* Pb5S2Se3 (R-3m): hybrid DFT (HSE06) (remark: doubtful) mean electron effective mass 0.15 electron masses
* MgCdAl4O8 (F-43m): mBEEF mean electron effective mass 0.37 electron masses